r²SCAN predicts that Cd_Ga substitutional defect at a 90° Shockley partial with Ga core in GaSb (F-43m) (Burgers vector 1/6⟨112⟩, line along ⟨110⟩, glide plane (111), core structure: glide set, with the double-period reconstruction, one defect per 17.3 Å of line) has a d$_{NN}$(Cd), bulk, q = -1 of 2.75 Å and a Löwdin atomic charge on Cd in the bulk (q = -1) of 1.20 e.